- protonolysis reaction TaI5(g) + PH3(g) → Ta(PH2)I4(g) + HI(g): ωB97X-D3(BJ) reacting Ta-I bond length in reactant 1 2.61 Å, Mayer bond order (MBO) of the reactive Ta–I bond in the first reactant 1.26, Hirshfeld atomic charge on tantalum in reactant 1 0.34 e, separation between the H and P atoms of the second reactant's reacting bond 1.42 Å, Mayer's bond order for the reacting hydrogen-phosphorus bond in the second-listed reactant 0.98
- transition state for the gas-phase ligand-exchange reaction TaI5 + TiCl4 → TaClI4 + TiCl3I, step 2 of 2 along the singlet reaction coordinate: ωB97X-D3(BJ) Ta-I internuclear distance for the bond broken in going from reactants to products 2.86 Å, Mayer bond order of the Ta–I bond broken in the reaction 0.64, Ti-Cl internuclear distance for the bond broken in going from reactants to products 3.62 Å, Mayer bond order of the Ti–Cl bond broken in the reaction 0.03, Ta-Cl bond distance (bond that forms during the reaction) 2.32 Å, MBO of the Ta–Cl bond that forms in the reaction 1.16